r2SCAN gives the yttrium iron arsenide YFe5As (P4/nmm) a proportion of the equilibrium particle surface occupied by the dominant facet type of 43 %, a flatness of the equilibrium crystal habit of 1.78, an elongation of the Wulff shape of 1 and a sphericity of the Wulff shape of 0.87.